According to HSE06, WSi2N4 (P63/mmc) has a calculated least direct gap of 2.98 eV and a calculated band gap with spin-orbit coupling of 2.57 eV.
According to HSE06, KIn(SH)4 (I-4) has a calculated least direct gap of 4.07 eV and a calculated band gap with spin-orbit coupling of 4.07 eV.
At the HSE06 level, Li2ScHfN3 (P21/m) shows a calculated least direct gap of 2.47 eV and a calculated band gap with spin-orbit coupling of 2.32 eV.
According to HSEsol, Si2(CN2)N2 (Aea2) has a calculated least direct gap of 5.78 eV, a density of 2.25 g/cm³ and an energy above competing phases of 102 meV/atom.
At the HSE06 level, Cs2Mg2RhSb3O12 (P-1) shows a calculated least direct gap of 3.01 eV.
According to HSE06, Ba2CuTa3O10 (P4/mmm) has a calculated least direct gap of 2.33 eV.
According to HSE06, Se2S (C2) has a calculated least direct gap of 3.08 eV, a calculated band gap with spin-orbit coupling of 2.82 eV, a density of 3.12 g/cm³ and an energy above competing phases of 35 meV/atom.
According to r2SCANh, ScAl2N3 (P-3m1) has a calculated least direct gap of 3.31 eV, a density of 4.22 g/cm³ and an energy above competing phases of 207 meV/atom.